rev-vdW-DF2 gives the reaction Ru(PhEt)(chd)* → Ru(chd)* + PhEt* on Ru(0001) (PhEt: ethylbenzene, chd: 1,3-cyclohexadiene) (remark: this method puts whole depositions too far uphill) a reaction energy (each species adsorbed separately) of -2.46 eV.

rev-vdW-DF2 gives the reaction NH2* → NH* + H* on Mo(111) (remark: not checked against measurements) a reaction energy (each species adsorbed separately) of -0.28 eV.